DFT results

## hydroxylated (-111) face of monoclinic-phase HfO2 bearing 2.3 terminal and 2.3 bridging OH groups per square nanometer, surface O atom (bonded to 3 Hf, and to Hf of the adsorbate; 1.4 Å below the adsorbate-free surface's top heavy atom) beside the adsorbed product of the step O-H* + O-Hf(C5H5)(NMe2)2* → (O)2Hf(C5H5)(NMe2)* + HNMe2 (earlier: HfCp(NMe2)3 binds at O-H and loses NMe2 as HNMe2), coverage 0.76 per nm²
r²SCAN+rVV10 results
remark: the product may have lower forms
min. O-Hf bond distance: 2.16 Å
max. O-Hf bond distance: 2.25 Å
surface–adsorbate O–Hf bond length: 2.33 Å